DFT results

- ScSb(100) on an AgCoO2(10-10) substrate: r2SCAN+rVV10 shortest film–substrate distance 1.98 Å, interfacial dipole energy -0.594 eV
- YGe(001) on a ZnO(10-10) substrate: r2SCAN+rVV10 shortest film–substrate distance 2.18 Å, interfacial dipole energy -1.26 eV